Simulation summary

* SnCdHg2Se4 (I-42m): SCAN (remark: doubtful: it includes the strain energy of another functional's geometry) alloy formation enthalpy from the I-42m parent compounds SnHg3Se4 and SnCd3Se4 4.001 meV/atom